Computed values

Compound & Case & Method & Remark & IAO atomic charge of nitrogen in the electronic ground state [e] \\
\hline
Al0.25Ga0.75N(0001) with an overlayer of Al2O3 & N atom (bonded to 2 Al at 1.89 to 1.90 Å and 2 Ga at 1.96 to 1.97 Å; 3.2 Å from the defect's centre; 4.1 Å into the Al0.25Ga0.75N from the interface at the Ga face (0001) of Al0.25Ga0.75N) at an N vacancy (charge 0; spin moment 1 μB; 4.0 Å into the Al0.25Ga0.75N from the interface at the Ga face (0001) of Al0.25Ga0.75N) in a stack & hybrid DFT (HSE06) & one small model of the interface; the glass has partly ordered & -0.95 \\